Calculated properties

When TiNiSi-type CoMnSi (evaluated at temperature T = 300 K) is calculated with r²SCAN (remark: metallic, and in good metals electrons carry most of the heat; the lattice part leaves out scattering by electrons, so may be too high), the κe at room temperature (Wiedemann–Franz, PBEsol) is 13 W m-1 K-1, the lattice thermal conductivity κL in the a direction is 11 W m-1 K-1, the κL along b is 14 W m-1 K-1 and the lattice thermal conductivity κl in the c direction is 15 W m-1 K-1.

We ran r²SCAN on Sn3Pt2 (No. 194) (evaluated at temperature T = 300 K) (remark: metallic, and in good metals electrons carry most of the heat; the lattice part leaves out scattering by electrons, so may be too high) and found that its electronic heat conductivity λe at room temperature by the Wiedemann–Franz–Lorenz law is 49 W m-1 K-1, its lattice thermal conductivity κL in the a direction is 1.6 W m-1 K-1, its κL along b is 1.6 W m-1 K-1 and its lattice thermal conductivity κl in the c direction is 1.1 W m-1 K-1.

When delafossite platinum cobaltate (evaluated at temperature T = 300 K) is calculated with r²SCAN+U (remark: metallic, and in good metals electrons carry most of the heat; the lattice part leaves out scattering by electrons, so may be too high), the r²SCAN Wiedemann-Franz electronic thermal conductivity κel at room temperature is 190 W m-1 K-1, the lattice component of thermal conductivity (κl) is 130 W m-1 K-1, the κL (isotopically pure) is 130 W m-1 K-1, the lattice thermal conductivity at a crystallite size of 100 nm is 47 W m-1 K-1, the phononic thermal diffusivity is 47 mm²/s, the isochoric heat capacity per unit volume is 2.80 MJ/(m³ K) and the Cv-weighted anharmonic phonon linewidth as % of frequency is 0.23.

When alpha-tungsten monoboride (evaluated at temperature T = 300 K) is calculated with r²SCAN (remark: metallic, and in good metals electrons carry most of the heat; the lattice part leaves out scattering by electrons, so may be too high), the electronic heat conductivity λe at room temperature by the Wiedemann–Franz–Lorenz law is 49 W m-1 K-1, the lattice component of thermal conductivity (κl) is 30 W m-1 K-1, the κL (isotopically pure) is 33 W m-1 K-1, the lattice thermal conductivity at a crystallite size of 100 nm is 15 W m-1 K-1, the phononic thermal diffusivity is 10 mm²/s, the isochoric heat capacity per unit volume is 3.00 MJ/(m³ K) and the Cv-weighted anharmonic phonon linewidth as % of frequency is 0.83. Measurements on it find a thermal conductivity of 46.89 W/(m K).

We ran r²SCAN on In3Pd2 (No. 164) (evaluated at temperature T = 300 K) (remark: metallic, and in good metals electrons carry most of the heat; the lattice part leaves out scattering by electrons, so may be too high) and found that its electronic heat conductivity λe at room temperature by the Wiedemann–Franz–Lorenz law is 84 W m-1 K-1, its lattice component of thermal conductivity (κl) is 2.3 W m-1 K-1, its κL (isotopically pure) is 2.3 W m-1 K-1, its lattice thermal conductivity at a crystallite size of 100 nm is 1.7 W m-1 K-1, its phononic thermal diffusivity is 1.1 mm²/s, its isochoric heat capacity per unit volume is 2.02 MJ/(m³ K) and its Cv-weighted anharmonic phonon linewidth as % of frequency is 3.3.

When δ′-niobium nitride (evaluated at temperature T = 300 K) is calculated with r²SCAN (remark: metallic, and in good metals electrons carry most of the heat; the lattice part leaves out scattering by electrons, so may be too high), the electronic heat conductivity λe at room temperature by the Wiedemann–Franz–Lorenz law is 41 W m-1 K-1, the grain-interior phonon thermal conductivity parallel to a at 100 nm grain size is 56 W m-1 K-1, the lattice contribution to the thermal conductivity along b within one grain of size 100 nm is 56 W m-1 K-1 and the single-grain lattice thermal conductivity κl (c axis, 100 nm grain) is 37 W m-1 K-1.

We ran r²SCAN on L10 GaMn (evaluated at temperature T = 300 K) (remark: metallic, and in good metals electrons carry most of the heat; the lattice part leaves out scattering by electrons, so may be too high) and found that its κe at room temperature (Wiedemann–Franz, PBEsol) is 37 W m-1 K-1, its lattice component of thermal conductivity (κl) is 15 W m-1 K-1, its κL (isotopically pure) is 16 W m-1 K-1, its lattice thermal conductivity at a crystallite size of 100 nm is 12 W m-1 K-1, its phononic thermal diffusivity is 5.5 mm²/s, its isochoric heat capacity per unit volume is 2.77 MJ/(m³ K) and its Cv-weighted anharmonic phonon linewidth as % of frequency is 0.96.

We ran r²SCAN on Cu3Mn (No. 221) (evaluated at temperature T = 300 K) (remark: metallic, and in good metals electrons carry most of the heat; the lattice part leaves out scattering by electrons, so may be too high) and found that its κe at room temperature (Wiedemann–Franz, PBEsol) is 49 W m-1 K-1, its lattice component of thermal conductivity (κl) is 6.5 W m-1 K-1, its κL (isotopically pure) is 6.6 W m-1 K-1, its lattice thermal conductivity at a crystallite size of 100 nm is 5.6 W m-1 K-1, its phononic thermal diffusivity is 2.1 mm²/s, its isochoric heat capacity per unit volume is 3.16 MJ/(m³ K) and its Cv-weighted anharmonic phonon linewidth as % of frequency is 1.9.

When L10 iron palladium (evaluated at temperature T = 300 K) is calculated with r²SCAN (remark: metallic, and in good metals electrons carry most of the heat; the lattice part leaves out scattering by electrons, so may be too high), the κe at room temperature (Wiedemann–Franz, PBEsol) is 320 W m-1 K-1, the lattice thermal conductivity κL in the a direction is 9.0 W m-1 K-1, the κL along b is 9.0 W m-1 K-1 and the lattice thermal conductivity κl in the c direction is 7.1 W m-1 K-1.

We ran r²SCAN on V2B3 (Cmcm) (at 300 K) (remark: metallic, and in good metals electrons carry most of the heat; the lattice part leaves out scattering by electrons, so may be too high) and found that its electronic heat conductivity λe at room temperature by the Wiedemann–Franz–Lorenz law is 56 W m-1 K-1, its lattice thermal conductivity κL in the a direction is 100 W m-1 K-1, its κL along b is 72 W m-1 K-1 and its lattice thermal conductivity κl in the c direction is 120 W m-1 K-1.

When AlNb4C3 (No. 194) (evaluated at temperature T = 300 K) is calculated with r²SCAN (remark: metallic, and in good metals electrons carry most of the heat; the lattice part leaves out scattering by electrons, so may be too high), the electronic heat conductivity λe at room temperature by the Wiedemann–Franz–Lorenz law is 17 W m-1 K-1, the lattice thermal conductivity κL in the a direction is 68 W m-1 K-1, the κL along b is 68 W m-1 K-1 and the lattice thermal conductivity κl in the c direction is 19 W m-1 K-1. In the lab, it shows a thermal conductivity of 21.2 W/(m K) (ceramic, in the basal plane, highly oriented (textured) sample) and a thermal conductivity of 14.1 W/(m K) (ceramic, along c, highly oriented (textured) sample).

When ZrTe3 (zirconium tritelluride) (No. 11) (evaluated at temperature T = 300 K) is calculated with r²SCAN+rVV10 (remark: metallic, and in good metals electrons carry most of the heat; the lattice part leaves out scattering by electrons, so may be too high), the electronic thermal conductivity at room temperature from the Wiedemann–Franz law (PBEsol+SOC) is 18 W m-1 K-1, the lattice component of thermal conductivity (κl) is 4.0 W m-1 K-1, the κL (isotopically pure) is 4.1 W m-1 K-1, the lattice thermal conductivity at a crystallite size of 100 nm is 2.8 W m-1 K-1, the phononic thermal diffusivity is 2.9 mm²/s, the isochoric heat capacity per unit volume is 1.36 MJ/(m³ K) and the Cv-weighted anharmonic phonon linewidth as % of frequency is 2.0.

We ran r²SCAN on D019 InTi3 (evaluated at temperature T = 300 K) (remark: metallic, and in good metals electrons carry most of the heat; the lattice part leaves out scattering by electrons, so may be too high) and found that its electronic heat conductivity λe at room temperature by the Wiedemann–Franz–Lorenz law is 10 W m-1 K-1, its lattice thermal conductivity κL in the a direction is 7.6 W m-1 K-1, its κL along b is 7.6 W m-1 K-1 and its lattice thermal conductivity κl in the c direction is 12 W m-1 K-1.

We ran r²SCAN on monoclinic cobalt monogermanide (evaluated at temperature T = 300 K) (remark: metallic, and in good metals electrons carry most of the heat; the lattice part leaves out scattering by electrons, so may be too high) and found that its electronic heat conductivity λe at room temperature by the Wiedemann–Franz–Lorenz law is 49 W m-1 K-1, its lattice component of thermal conductivity (κl) is 4.6 W m-1 K-1, its κL (isotopically pure) is 4.6 W m-1 K-1, its lattice thermal conductivity at a crystallite size of 100 nm is 3.4 W m-1 K-1, its phononic thermal diffusivity is 1.6 mm²/s, its isochoric heat capacity per unit volume is 2.94 MJ/(m³ K) and its Cv-weighted anharmonic phonon linewidth as % of frequency is 2.1.

We ran r²SCAN on B1 hafnium nitride (evaluated at temperature T = 300 K) (remark: metallic, and in good metals electrons carry most of the heat; the lattice part leaves out scattering by electrons, so may be too high) and found that its electronic heat conductivity λe at room temperature by the Wiedemann–Franz–Lorenz law is 47 W m-1 K-1, its lattice component of thermal conductivity (κl) is 120 W m-1 K-1, its κL (isotopically pure) is 150 W m-1 K-1, its lattice thermal conductivity at a crystallite size of 100 nm is 33 W m-1 K-1, its phononic thermal diffusivity is 43 mm²/s, its isochoric heat capacity per unit volume is 2.86 MJ/(m³ K) and its Cv-weighted anharmonic phonon linewidth as % of frequency is 0.14. In experiments on it, the thermal conductivity is 22 W/(m K) (298 K, typical recommended value).

When Ni3Nb (No. 59) (evaluated at temperature T = 300 K) is calculated with r²SCAN (remark: metallic, and in good metals electrons carry most of the heat; the lattice part leaves out scattering by electrons, so may be too high), the electronic heat conductivity λe at room temperature by the Wiedemann–Franz–Lorenz law is 30 W m-1 K-1, the lattice component of thermal conductivity (κl) is 14 W m-1 K-1, the κL (isotopically pure) is 16 W m-1 K-1, the lattice thermal conductivity at a crystallite size of 100 nm is 11 W m-1 K-1, the phononic thermal diffusivity is 4.5 mm²/s, the isochoric heat capacity per unit volume is 3.19 MJ/(m³ K) and the Cv-weighted anharmonic phonon linewidth as % of frequency is 0.60.